Computed values

With DFT (r2SCAN), we obtain for RbLuSn2O6 (space group C2/m) a r2SCAN electronic dielectric constant of 3.34.
Calculations on Sr2Au3Ga8 (space group I4/mmm) with r²SCAN+rVV10, from the Fermi surface yield an average Drude plasma frequency of 5.36 eV.
Calculations on Sc2Mg (space group I4/mmm) with DFT (r2SCAN) yield a total magnetic moment per atom of 0.4 μB/atom.
Calculations on NiAs-type cobalt monoantimonide with DFT (r2SCAN) yield an electrical resistivity at 300 K of 10 uOhm cm.
Calculations on ZrPd2 (space group I4/mmm) with phonons alone in r²SCAN, at 300 K yield an electron mean free path λ (300 K) of 9.8 nm.
With r²SCAN's bands fitted to HSE06's (with spin-orbit coupling), we obtain for BeO (space group F-43m) (temperature: 300, bands: hse06, carriers: holes, doping: 19) a band gap used in the calculation (HSE06 with spin-orbit coupling) of 8.67 eV.
Measurements on ScAl2 (Fd-3m) find a formation enthalpy of -141.6 kJ/mol (reaction calorimetry). With DFT (r2SCAN), we obtain for C15 ScAl2 (space group Fd-3m) an E_f of -0.5 eV per atom.
Calculations on cubic double perovskite Rb2NaBiF6 with DFT (r2SCAN) (remark: without LO-TO splitting) yield an ω_max(Γ) of 481 cm^-1.
With r²SCAN+rVV10, we obtain for Tl4HgBr6 (space group P4/mnc) a calculated minimum direct band gap of 1.94 eV.
Calculations on Li2BaP2 (space group I4/mmm) with r²SCAN+rVV10, without spin-orbit coupling yield a conduction-band effective mass of 0.43 m₀.
With r²SCAN+rVV10, we obtain for TlIF4 (space group Immm) a density of 6.14 g/cm³, a decomposition energy (negative if stable) of 75 meV per atom and an E_coh of 2.87 eV per atom.
Calculations on Li2CuSiP (space group Imm2) with DFT (r2SCAN) yield an E_f of -0.3 eV per atom.